DFT results

At the r2SCAN ΔSCF on r2SCAN+rVV10 geometries level, a Hf atom (bonded to 3 N and 2 C, and to 2 O of the surface) of intact adsorbed HfCp(NMe2)3 on hydroxylated monoclinic HfO2(001), with 7.6 bridging OH per nm² (coverage 0.95 per nm²) (remark: its lab check passed, but had no case like this; partly dissociated, with a bond stretched by over 18%; at best metastable, as a reacted form is lower; less sure for a transition metal in a compound) shows a binding energy offset of the hafnium 4f7/2 photoemission peak from the substrate's own peak of -0.69 eV, a Hf 4f7/2 XPS shift due to initial-state effects, measured from the substrate's own peak of -0.55 eV and a final-state relaxation term in BE(Hf 4f7/2) − BE(substrate Hf 4f7/2) of -0.14 eV.